First-principles data

## Mo5WTa4 in P4/mmm, neutral vacancy on the molybdenum sublattice (V_Mo) (site 1 of 3), 40-atom supercell, referenced to the pure elements
r2SCAN+SOC results
remark: doubtful: it includes the strain energy of another functional's geometry
energy of formation: 3.6 eV

## In5IrZr in P4/mmm, neutral vacancy on the indium sublattice (V_In) (12-fold site), 28-atom supercell, referenced to the pure elements
r2SCAN results
energy of formation: 0.4 eV